DFT results

GaY₃ in Pm3̄m, no. 221 / DFT (r2SCAN) / formation enthalpy: -0.26 eV/atom
MoFe₅Ge₂ in P4̄m2, no. 115 / DFT-PBEsol / formation enthalpy: -0.05 eV/atom